PW6B95-D3(BJ)//ωB97X-D3(BJ) gives the gas-phase reaction NH3 + cyclo[OSiH2OSiH2OSiH2] → NH2SiH2OSiH2OSiH2OH (second reactant: a molecular model of a siloxane ring of three Si; surface modeled: silica) (remark: not checked against measurements) an activation enthalpy at 298 K (from separated reactants, singlet path) of 113.8 kJ/mol.

scalar-relativistic LDA predicts that an isolated neutral C–Mg atom pair (lowest electronic state found, spin-unrestricted) (remark: unlike r2SCAN's) has a net number of unpaired spins (0.7 Å apart) of 0.00 and a net number of unpaired spins (1.1 Å apart) of 0.00.

PBEsol predicts that Re impurity at the bcc-Mo Σ13(510)[001] STGB (one solute atom per 0.76 nm²) (remark: only its sign in r2SCAN was checked against measurements) has a Rice-Wang change in the work of separation per solute atom (negative if embrittling) (solute at its most stable site on either fracture surface) of 0.13 eV.

HSE06 on r2SCAN geometries gives an In atom (with a share of the trapped electrons; neighbours O at 2.07, 2.07 and 2.14 Å; nearest metal In at 2.66 Å; 2.84 Å from the defect) at an O vacancy holding one H (charge -1; as H on metal; the missing O was bonded to 1 In, 1 Ga and 1 Zn; nearest metals Zn at 1.5 Å, Ga at 2.0 Å, In at 2.8 Å, In at 3.2 Å and Ga at 3.3 Å) in a-InGaZnO4 (cooling rate 270 K/ps) (remark: such values missed their lab check, which had only other elements; a learned potential made the glass; it may ionize in a larger cell; metals trap two of the electrons, and in HSE06 such forms are almost never as stable as charge +1) a quadrupole coupling C_Q of ¹¹⁵In of 282 MHz and a field-gradient asymmetry η of 0.40.

RPBE predicts that the Σ21(4-21) STGB (tilt axis [11-2]) in fcc-Ag (remark: not checked against measurements) has a work of separation of 0.98 J/m².

r2SCAN+rVV10 gives the reaction SiH3Me → SiH2Me* + H* (SiH3Me = methylsilane) on bare Ge(100) in the p(2×2) buckled-dimer reconstruction (1.28 nm² cell) (remark: this method missed its lab check on barriers; a lower path may exist) an activation barrier (from the adsorbed state) of 0.61 eV and a transition-state energy (relative to the separated reactants) of 0.09 eV.

r2SCAN predicts that interstitial Li at the I1 stacking fault on (0001) in GaN (space group P63mc) (charge +1) (remark: not checked against measurements) has a segregation energy (on the lowest site in the fault, negative if bound, from the side of the polar fault on which the guest's energy is lower) of -0.264 eV.

transition-state theory on rev-vdW-DF2//r2SCAN+rVV10 predicts that tetrakis(tert-butoxo)hafnium adsorbed on a full inhibitor layer of aniline (bound by aniline + OH* → C6H6N* + H2O; 4.2 per nm²), less one molecule per cell, on amorphous HfO2 with 6.7 OH/nm² (1.19 nm² cell) (remark: not checked against measurements; crowded by its periodic images; one patch of a glass that a learned potential made; with estimated vibrations) has a log10 of the rate constant of molecular desorption in s⁻¹ (150 °C) of 11.4.

HSE06-D3(BJ)//r2SCAN+rVV10 predicts that the ligand transfer F* + AlCl3 → Cl* + AlFCl2, which hands Cl to a top Al atom (originally bonded to 3 O and 3 F) on fluorine-passivated α-Al2O3(0001) with 15.3 fluorine atoms per nm² (1.37 nm² cell) (remark: not checked against measurements; a surface atom is also pulled from its site) has a reaction energy (from the separated reactants to the adsorbed products, before desorption) of 0.77 eV.

optB88-vdW//rev-vdW-DF2 predicts that cyclo-[C(CH2CH3)CH2CH2CHCH] on Si-terminated CoSi2(111) (remark: the same calculation in rev-vdW-DF2 missed its lab check) has a formation energy (against CH4(g) and H2(g)) of 5.34 eV.

HSE06 predicts that Fe on Si's site in 4H-SiC (space group P63mc) (4H polytype, hexagonal (h) Si site, neutral) (remark: from a small supercell, whose images affect the defect strongly) has an on-site force constant of Fe (softest direction) of 24.3 eV/Å², an on-site force constant of Fe (intermediate direction) of 24.3 eV/Å² and an on-site force constant of Fe (stiffest direction) of 24.7 eV/Å².

r2SCAN+rVV10 predicts that the reaction Y-O + HF → Y-F + H-O of one molecule with one Y-O bond in amorphous Y2O3 (at one 2.32 Å bond picked for a low transition state, with the attacked Y bonded to 6 O, and the leaving O to 3 Y at angles of 96° and 131° to the bond) (remark: this method missed its lab check on reaction energies; a learned potential made the glass; other bonds change too; the search is unsure in glasses with a metal; the molecule falls apart with no barrier) has a free energy of reaction (each gas at 1 bar, 25 °C) of -1.60 eV, a free energy of reaction (each gas at 1 bar, 400 °C) of -1.01 eV and a free energy of reaction (each gas at 1 bar, 900 °C) of -0.25 eV.

r2SCAN predicts that hcp Ru(0001) under a thin melt-quenched Si3N4 layer (layer of 48 atoms per nm², mean of 2 samples, 101 Å² surface cell) (remark: a learned potential made the layer) has a mean Ru-N bond length between added atoms and the substrate of 2.06 Å and a mean Ru-Si bond length between added atoms and the substrate of 2.66 Å.

scalar-relativistic MP2 gives an isolated neutral Sn–Re atom pair (lowest electronic state found, spin-unrestricted) (remark: unlike r2SCAN's) a net number of unpaired spins (1.6 Å apart) of 1.

PBEsol gives sigma-5 (210)[001] symmetric tilt grain boundary in fcc Cu with Al impurity (one solute atom per 0.86 nm²) (remark: only its sign in r2SCAN was checked against measurements) a Rice-Wang change in the work of separation per solute atom (negative if embrittling) (solute at its most stable site on either fracture surface) of 0.07 eV.

RPBE//r2SCAN+rVV10 gives the etch step (*O)3Si(OH) + HF(g) → (*O)3SiF + H2O(g) (HF replacing OH) on a-SiO2 (1.4 free OH nm⁻²) (at the Si that starts bonded to O at 1.62, O at 1.63, O at 1.65 and O at 1.66 Å, whose 1.62 Å bond breaks, 1.45 nm² cell) (remark: not checked against measurements; one patch of a glass that a learned potential made; one site of one small amorphous model; the surface is metastable, as it has a lower form) an adsorption energy before reaction (negative if bound) of -0.17 eV, a reaction energy (from the separated reactants to the separated products) of -0.43 eV, a reaction energy (from the separated reactants to the adsorbed products, before desorption) of 0.19 eV and a desorption energy of the gaseous product of -0.63 eV.